DFT results

Task: estimate the r2SCAN+rVV10 result for SrSe₃ (P4̄).
Answer: density 5.24 g/cm³, energy above competing phases 54 meV/atom and cohesive energy 3.65 eV/atom

Q: What does r2SCAN+rVV10 give for CsAu₃ (R3̄m)?
A: The density is 9.91 g/cm³, the energy above competing phases is 24 meV/atom, the cohesive energy is 3.22 eV/atom and the states at Fermi level is 0.29 per eV per atom.

Q: What does r2SCAN+rVV10 give for ZnAl₂ (P4/nmm)?
A: The density is 4.30 g/cm³, the energy above competing phases is 20 meV/atom, the cohesive energy is 3.04 eV/atom and the states at Fermi level is 0.33 per eV per atom.

Q: What does r2SCAN+rVV10 give for AlSi2C2N (P3m1)?
A: The density is 3.24 g/cm³, the energy above competing phases is 42 meV/atom and the cohesive energy is 6.33 eV/atom.

Task: estimate the r2SCAN+rVV10 result for InSn₅Sb₆ (P3m1).
Answer: density 6.83 g/cm³, energy above competing phases 25 meV/atom, cohesive energy 3.08 eV/atom and states at Fermi level 0.26 per eV per atom

In the lab, SnTaS2 (P63/mmc) shows a density of 7.31 g/cm³ (density from cell, neutron powder diffraction).
Task: estimate the r2SCAN result for SnTaS2 (P-6m2).
Answer: density 7.19 g/cm³, energy above competing phases 4 meV/atom, cohesive energy 5.22 eV/atom and states at Fermi level 0.26 per eV per atom

Q: What does r2SCAN give for CsLaNi₄P₄ (P4/nmm)?
A: The density is 5.64 g/cm³, the energy above competing phases is 38 meV/atom, the cohesive energy is 4.48 eV/atom and the states at Fermi level is 0.58 per eV per atom.

Q: What does r2SCAN give for Ac₂Hf₂O₅S₂ (I4/mmm)?
A: The density is 7.71 g/cm³, the energy above competing phases is 5 meV/atom and the cohesive energy is 7.05 eV/atom.

Task: estimate the r2SCAN result for SnSiO4 (P-1).
Answer: density 4.94 g/cm³, energy above competing phases 93 meV/atom and cohesive energy 5.57 eV/atom

Task: estimate the r2SCAN result for SrLu₃AlSiO₉ (P2₁/c).
Answer: density 6.70 g/cm³, energy above competing phases 41 meV/atom and cohesive energy 6.78 eV/atom

Q: What does r2SCAN+rVV10 give for TiTaO₄ (Cmmm)?
A: The density is 7.27 g/cm³, the cohesive energy is 7.28 eV/atom and the states at Fermi level is 0.372 per eV per atom.

Task: estimate the r2SCAN result for Li₅Ag₂CuMg₄Ge₄Te₁₆ (P2).
Answer: density 4.55 g/cm³, energy above competing phases 12 meV/atom and cohesive energy 2.96 eV/atom

Q: What does HSE06 give for Hf2W6Be6SiC12 (C2/m)?
A: The density is 11.40 g/cm³ and the energy above competing phases is 126 meV/atom.

Task: estimate the r2SCAN result for Sr₄Ni₃H₁₂ (Im3̄m).
Answer: density 4.46 g/cm³, energy above competing phases -4 meV/atom, cohesive energy 3.10 eV/atom and states at Fermi level 0.16 per eV per atom

Task: estimate the r2SCAN result for ordered Hf₀.₂₅Zr₀.₅Ti₀.₂₅Pt (Pm).
Answer: density 13.48 g/cm³, energy above competing phases 26 meV/atom, cohesive energy 6.78 eV/atom and states at Fermi level 0.62 per eV per atom

Q: What does HSE06 give for La₂NiH₆ (I4/mmm)?
A: The density is 6.05 g/cm³.